| formula | space group | theory | mean nearest-neighbour (NN) distance of barium for a coordination number of 6 [Å] |
|---|---|---|---|
| BaSnO2 | P21/c | DFT (PBEsol) | 2.805 |